First-principles data

1. CaCo2Sn7 (I4/mmm): DFT-HSE06 DOS within ~0.2 eV of EF 0.299 states/eV per atom
2. Hg3Ag (Pmm2, No. 25): DFT-r2SCAN DOS within ~0.2 eV of EF 0.263 states/eV per atom, Fermi velocity averaged over the Fermi surface 10.92 10⁵ m/s
3. NpCo2Ge2 (I4/mmm, No. 139): r²SCAN+SOC DOS within ~0.2 eV of EF 0.908 states/eV per atom, maximum spin magnetic moment on a single atom 3.545 μ_B, magnitude of the largest atomic orbital magnetic moment 1.640 μ_B
4. Hf4PbC2As (P-6m2, No. 187): DFT (LDA) DOS within ~0.2 eV of EF 0.278 states/eV per atom
5. Ti2AlC MAX phase: AM05 DOS within ~0.2 eV of EF 0.344 states/eV per atom
6. Sr3Zn4Si2 (C2/m, No. 12): SCAN DOS within ~0.2 eV of EF 0.446 states/eV per atom
7. Mn4Co2GaSi (P-4m2, No. 115): DFT-PBEsol (remark: doubtful) DOS within ~0.2 eV of EF 0.524 states/eV per atom, degree of spin polarisation around EF 93.83 %, maximum spin magnetic moment on a single atom 2.616 μ_B
8. HfAuGa (P-62m, No. 189): DFT-PBEsol DOS within ~0.2 eV of EF 0.584 states/eV per atom, Hill-averaged shear modulus GH 40.17 GPa, Hill-averaged Young's modulus 110.2 GPa, elastic stiffness constant C11 208.4 GPa, elastic stiffness constant C12 119.9 GPa, elastic stiffness constant C13 130.7 GPa
9. Fe6CoAl (P4/mmm, No. 123): WC DOS within ~0.2 eV of EF 0.807 states/eV per atom, degree of spin polarisation around EF -16.79 %, maximum spin magnetic moment on a single atom 2.279 μ_B
10. La3RuSn (Pm-3m, No. 221), at a pressure of 2 GPa: vdW-DF-cx DOS within ~0.2 eV of EF 0.569 states/eV per atom
11. ScPd6Te (P4/mmm): r²SCAN+SOC DOS within ~0.2 eV of EF 0.545 states/eV per atom
12. Gd2AgZn (P4/mmm, No. 123), -1% (001) biaxial strain: DFT-PBEsol DOS within ~0.2 eV of EF 0.898 states/eV per atom, Fermi velocity averaged over the Fermi surface 2.722 10⁵ m/s, degree of spin polarisation around EF 8.80 %, maximum spin magnetic moment on a single atom 7.127 μ_B, strain-induced change in total energy 1.217 meV atom⁻¹, avg. in-plane stress (+ = tension) -0.789 GPa